Q: What does PBE give for rock-salt barium sulfide (Fm-3m) (biaxially strained by +1.5% in the (111) plane)?
A: The electron effective mass is 0.43 m_e.

Task: estimate the WC result for KYSe2 (R-3m) (in the KYS2 lattice).
Answer: electron effective mass 0.42 m_e

Q: What does PBE give for Rb2HgO2 (I4/mmm) (in the Cs2HgO2 lattice)?
A: The electron effective mass is 0.67 m_e.

Q: What does mBJ give for B2AsSb (R3m)?
A: The electron effective mass is 0.32 m_e.

Task: estimate the PBE+D3 result for matlockite-type BaFCl (P4/nmm).
Answer: electron effective mass 0.54 m_e

Q: What does PBEsol give for BaSr3F8 (Pm-3m)?
A: The electron effective mass is 0.51 m_e.

Q: What does LDA give for HfPtSi (F-43m) (biaxially strained by +2.4% in the (001) plane, cell otherwise fixed) (remark: doubtful)?
A: The electron effective mass is 1.13 m_e.

Q: What does optB88-vdW give for HgZn2SSe2 (I-4m2)?
A: The electron effective mass is 0.06 m_e.